DFT results

r2SCAN on HSE06 geometries gives gallium-site iridium (Ir_Ga) in monoclinic IGZO (#10) (Ga and Zn ordered in rows, charge +1, spin 1/2, about Cs symmetry, nucleus: O with 1 Ir at 2.01 Å and 3 In at 2.21 to 2.29 Å, 2.01 Å from the atom with the most spin) (remark: in a test radical the isotropic part was over 25% off the all-electron value) an a_iso(¹⁷O) of -2.65 MHz and an anisotropic part b of the ¹⁷O hyperfine interaction (A∥ = a_iso + 2b) of -1.33 MHz.
r2SCAN + T-matrix and Boltzmann transport predicts that Cu on Ga's site in zinc-blende GaAs (F-43m) (charge -2, no free-carrier scattering, 1e20 defects/cm³) (remark: this method missed its lab check on dopants that give free carriers; the defect's scattering is probably a little low; the change in the bonds probably reaches beyond the atoms calculated) has an average phonon-defect scattering rate at 0.5 THz due to force-constant changes only of 0.0090 ns⁻¹, an average phonon-defect scattering rate at 1 THz due to force-constant changes only of 0.18 ns⁻¹, an average phonon-defect scattering rate at 1.5 THz due to force-constant changes only of 1.7 ns⁻¹, an average phonon-defect scattering rate at 2 THz due to force-constant changes only of 10 ns⁻¹, an average phonon-defect scattering rate at 3 THz due to force-constant changes only of 28 ns⁻¹ and an average phonon-defect scattering rate at 4 THz due to force-constant changes only of 1.7 ns⁻¹.
r2SCAN predicts that the intrinsic stacking fault on (111) in a random fcc Al0.833Ag0.167 alloy (without segregation) (remark: rough) has an expansion normal to the fault plane of 0.03 angstrom.
scalar-relativistic CCSD(T) gives a two-atom system of uncharged Be and W in free space (lowest state identified, atoms colliding head-on, vs. initial relative kinetic energy) (remark: not checked against measurements; lacks spin-orbit coupling, which matters here) an internuclear separation at closest approach for E = 1 eV of 1.762 angstrom, an internuclear separation at closest approach for E = 3 eV of 1.585 angstrom, an internuclear separation at closest approach for E = 10 eV of 1.303 angstrom, an internuclear separation at closest approach for E = 30 eV of 1.042 angstrom and an internuclear separation at closest approach for E = 100 eV of 0.792 angstrom.
HSE06 ΔSCF on r2SCAN geometries gives an In atom (neighbours O at 2.14, 2.16, 2.22, 2.22 and 2.32 Å; H at 1.87 Å; nearest metal In at 3.17 Å; 1.87 Å from the defect) at interstitial H (charge -1; as H on metal; nearest metals In at 1.9 Å, In at 2.3 Å, In at 2.7 Å, In at 3.2 Å and Ga at 3.4 Å) in amorphous InGaO_x (In/Ga = 1/1) (remark: not checked against measurements; a learned potential made the glass; usually not the lowest form at this charge; without the cell's charged background, about 0.2 eV higher per unit of positive charge) an In 3d chemical shift in binding energy, referenced to the average of all In sites in the defect-free film of -0.06 eV.
HSE06 predicts that B1 zirconium nitride (geometry optimized at the r²SCAN level) has an average Fermi velocity of 12.2 ×10⁵ m/s.
CCSD(T)//ωB97X-D3(BJ) gives the gas-phase dissociative ionization e⁻ + CF2CFCF2 → CF2=C=CF2⁺ + F + 2 e⁻ (parent molecule: pentafluoroallyl radical) (remark: not checked against measurements) a reaction threshold energy from thermochemistry at 0 K of 12.85 eV.
PBEsol (partly with r2SCAN force constants) + T-matrix and Boltzmann transport predicts that phosphorus-site selenium (Se_P) in zinc blende indium phosphide (#216) (charge state +1, free-carrier scattering neglected, defect concentration 1 × 10²⁰ cm⁻³) (remark: the same calculation in r2SCAN missed its lab check on dopants that give free carriers; the defect's scattering is probably a little low) has an average phonon-defect scattering rate at 0.5 THz due to force-constant changes only of 0.0067 ns⁻¹, an average phonon-defect scattering rate at 1 THz due to force-constant changes only of 0.26 ns⁻¹, an average phonon-defect scattering rate at 1.5 THz due to force-constant changes only of 6.7 ns⁻¹, an average phonon-defect scattering rate at 2 THz due to force-constant changes only of 16 ns⁻¹ and an average phonon-defect scattering rate at 3 THz due to force-constant changes only of 2.3 ns⁻¹.
rev-vdW-DF2 on r2SCAN+rVV10 geometries predicts that the reaction Ta-N + H2O → Ta-OH + H-N of one molecule with one Ta-N bond in Ta3N5 with an amorphous structure (for cleavage of one 2.06 Å bond selected for a low transition-state energy, where the attacked Ta has 6 N neighbors and the departing N has 3 Ta neighbors, with angles of 103° and 119° to the bond at that N) (remark: barely checked against measurements; a learned potential made the glass; other bonds change too; probably about 0.2 eV too low, to judge by coupled cluster on molecules; the search is unsure in glasses with a metal; includes the molecule's move from another atom, where it may react more easily; the attacked bond doesn't fully break) has a ΔE‡ relative to the molecule's lowest minimum beside the bond of 0.40 eV.
PBEsol gives Te-doped polar orthorhombic Hf0.5Zr0.5O2 (Pca2₁) with Te on 12.5% of cation sites (unstressed, one Hf14Zr14Te4O64 special quasi-random structure, single-domain, long axis labelled 1, positive 3 along the polarization relative to the fluorite parent phase) (remark: not checked against measurements) a second-order elastic constant C44 of 86 GPa, a second-order elastic constant C55 of 88 GPa and a second-order elastic constant C66 of 110 GPa.
r2SCAN with semicore states predicts that an In atom (bonded to 5 O at 2.05 to 2.31 Å) in amorphous In-Ga-Zn-O (In:Ga:Zn = 3:1:2) (pristine structure from quench run 5) (remark: such values missed their lab check, which had only other elements; a learned potential made the glass) has a ¹¹⁵In NQCC (C_Q) of -302 MHz.
PBEsol gives the polar Pca2₁ phase of HfO2 with 3.12 cat.% Ca and compensating vacancies on 1.56% of O sites ((001) film with εxx = εyy = +3% in the film plane, one Hf31CaO63 SQS supercell, all polar units switched together via the tetragonal phase) (remark: not checked against measurements; the tetragonal structure is no minimum here, so the path may pass by others) an energy difference between the reversed and initial states at fixed dopant positions of 9.5 meV per formula unit and a spontaneous polarisation along c, taken as half the switched charge of 38.0 μC/cm2.